With hybrid DFT (HSE06), we obtain for Al$_{2}$BAs$_{2}$Sb (Imm2) a computed min. direct gap of 2.115 eV.

With DFT (LDA), we obtain for BaCa₂OP₂Sr (I4mm, No. 107) (+1% uniaxial strain along [001]) a computed min. direct gap of 0.560 eV.